compound	case	functional	remark	ε_r^S (static, mean)	minimum principal static dielectric constant (clamped, constant strain)	median principal value of the static relative permittivity tensor, constant strain	largest principal static dielectric constant at fixed strain
tetragonal P42/nmc HfO2 with Y and P substituting 6.25% and 6.25% of the cations, respectively	zero stress, one Hf28Y2P2O64 special quasirandom structure (SQS)	DFT (LDA)	the same calculation in r2SCAN+rVV10 missed its lab check; the tetragonal cell is distorted, and is tetragonal only on average	33.5	22.4	36.0	42.3